Computed values

La2CuThO6 (P4/mmm) by r2SCAN -> max. atomic moment 0.48 Bohr magnetons, μ_0M_s 0.00 T, FM stabilisation energy against the most favourable competing order -42 meV per magnetic atom
tetragonal Bi4Ta18O13 (P4/mmm, No. 123) by r2SCAN (remark: the magnetic order is undecided) -> max. atomic moment 0.10 Bohr magnetons, μ_0M_s 0.01 T, abs((N_↑ − N_↓)/(N_↑ + N_↓)) at E_F 3 %, FM stabilisation energy against the most favourable competing order 1 meV per magnetic atom
Pt2Cu3 (P63/mmc) by r2SCAN -> average volume per atom 13.3 A^3/atom
L12 CoPt3(221) slab by r2SCAN -> work function φ 5.08 eV
trigonal nickel(II) hydroxide (Ni(OH)2) (P-3m1, No. 164) by r2SCAN+U+rVV10 -> enthalpy of formation -1.16 eV atom⁻¹ [lab value: formation enthalpy -544 kJ/mol, or -1.13 eV/atom (trigonal, 298 K)]
orthorhombic LaGaN2 (Pna2_1, No. 33) by r2SCAN -> mass per unit volume 6.25 g/cm3, energy relative to competing phases 119 meV atom⁻¹, energy of cohesion 5.08 eV atom⁻¹
tetragonal Nb2MoSb3Te4 (I-42m, No. 121) by r2SCAN+rVV10 -> enthalpy of formation -0.31 eV atom⁻¹
monoclinic Bi3S4Cl (P2_1/m, No. 11) by r2SCAN -> average volume per atom 27.1 A^3/atom
cubic Be2Al (Fd-3m, No. 227), spin-orbit: if heavy by r2SCAN with the coupling to phonons -> electronic heat capacity coefficient calculated with r2SCAN, after any correction for spin-orbit interaction 3.14 mJ/(mol K²)
triclinic Zr4TeO11 (P-1, No. 2) by HSE06 -> net magnetization 0.00 μB per atom
Eu2BN2Br (R-3m) by HSE06 (remark: without scattering by spins) -> κ_ph(300 K) along a from HSE06 Boltzmann transport calculations 5.68 W/(m K), κ_ph,b (300 K, HSE06 BTE) 5.68 W/(m K), c-axis κ_l at T = 300 K obtained by solving the BTE at the HSE06 level 2.81 W/(m K), mean phonon thermal conductivity κ_ph at 300 K for isotopically pure material (Boltzmann transport, HSE06) 4.77 W/(m K), lattice thermal conductivity along the most conductive direction at 300 K from the Boltzmann transport equation with HSE06 5.68 W/(m K)
rhombohedral Sc2B2O (R-3m, No. 166) by r2SCAN -> bulk modulus 192 GPa
triclinic MgW3O8 (P-1, No. 2) by r2SCAN -> enthalpy of formation -2.33 eV atom⁻¹
tetragonal BiAl2Se4 (P4/nnc, No. 126) by r2SCAN+rVV10 -> mass per unit volume 5.09 g/cm3, energy relative to competing phases -38 meV atom⁻¹, energy of cohesion 3.83 eV atom⁻¹
orthorhombic ordered Sn0.8Ge0.2Se (Pnma, No. 62) by r2SCAN+rVV10 -> bulk modulus 30 GPa
cubic PtAlSi (F-43m, No. 216) by r2SCAN -> net magnetization 0.00 μB per atom
monoclinic Ca3CdCo8O16 (Pm, No. 6), temperature: 300 by Boltzmann equation in PET-MAD, on a structure that the potential relaxed and DFT didn't -> average lattice thermal conductivity at 300 K from the Boltzmann transport equation with a machine-learned potential 17.51 W/(m K), maximum directional lattice thermal conductivity κ_lat at T = 300 K (BTE with MLIP force constants) 33.59 W/(m K), lowest directional lattice thermal conductivity at 300 K from the Boltzmann transport equation with a machine-learning interatomic potential 8.58 W/(m K), κ_L anisotropy (max/min) at 300 K from the phonon BTE with an ML potential 3.91, MLIP-BTE average κ_lat at 300 K with no isotope scattering 17.80 W/(m K), MLIP-BTE average phonon linewidth normalized by frequency at 300 K 0.67 %
rhombohedral Li3Ti4SbO12 (R3, No. 146) by r2SCAN -> bulk modulus 160 GPa
rhombohedral CoAlO3 (R-3, No. 148), temperature: 300 by Boltzmann equation in r2SCAN -> isotropic average of the lattice thermal conductivity tensor at 300 K (Boltzmann transport, r2SCAN meta-GGA) 42.71 W/(m K), lattice thermal conductivity along the least conductive direction at 300 K (r2SCAN) 41.6 W/(m K), ratio of maximum to minimum directional lattice thermal conductivity at 300 K from the Boltzmann transport equation with the r2SCAN functional 1.04, mean relative phonon linewidth at 300 K (BTE, r2SCAN) 0.47 %, ratio of coherence conductivity κ_c to total lattice thermal conductivity κ_L at 300 K (BTE with the r2SCAN functional) 0.55 %
monoclinic CuRhSe2S2 (P2_1/c, No. 14) by r2SCAN -> mass per unit volume 6.12 g/cm3, energy relative to competing phases 51 meV atom⁻¹, energy of cohesion 3.72 eV atom⁻¹, N(E_F) 0.35 per eV per atom
orthorhombic PtSn3O8 (Cmmm, No. 65), temperature: 300 by r2SCAN -> lattice thermal conductivity along the c axis at 300 K (BTE, r2SCAN) 49.09 W/(m K)
hexagonal MgCu3 (P6_3/mmc, No. 194) by r2SCAN, quasi-harmonic to first order -> mean linear thermal expansion coefficient at 300 K from r2SCAN 18.3 ppm/K, r2SCAN Grüneisen parameter γ at 300 K 1.90, α_V B_T (300 K, r²SCAN) 5.69 MPa/K
orthorhombic Ni2Cu2H3 (Cmmm, No. 65) by r2SCAN -> average volume per atom 7.2 A^3/atom
Ag3Au3Ge10P12 (R3m), (10-10) surface by r2SCAN+rVV10 (remark: may be polar) -> surface energy σ 1.03 J m-2